With r2SCAN meta-GGA, we obtain for V_O^{×} in Tl7Ru8O28 (R-3m) (O-rich chemical potentials) a ΔEf of 0.1 eV.
With r²SCAN+rVV10, we obtain for Mg4Sc5In3S16 (P2) a net spin moment of 0.0 μ_B/atom.
With r²SCAN+rVV10, we obtain for Er4SbAs3 (Pm-3m) (remark: 4f moments left out) a net spin moment of 0.0 μ_B/atom.
With r²SCAN+rVV10, we obtain for GaSb5 (Cm) (NSP calculation) an average volume per atom of 30 Å3/atom.
With the study of adsorption in HSE06+D4 (starting from r²SCAN+rVV10's structures), we obtain for the (110) surface of Li3IrPd4Cd4In4 (Fm-3m) a carbon adsorption energy E_ads at the HSE06-D4 level of 2.80 eV.
Calculations on K24Hg4BiAsTe10 (R3m) with HSE06 hybrid DFT yield a theoretical electronic band gap of 1.5 eV.
With r2SCAN meta-GGA, we obtain for Li4MgIn2GeTe4S4 (P-42m) a bulk modulus B0 of 34 GPa.
Calculations on the (0001) surface plane of Pt8Te7 (R3m) (slab: large) with BEEF-vdW, on RPBE's structures yield a BEEF-vdW adsorption energy of OH of 0.91 eV, a BEEF-vdW adsorption energy of OOH of 3.95 eV and an OH adsorption energy minus OOH adsorption energy using the BEEF-vdW functional of -3.05 eV.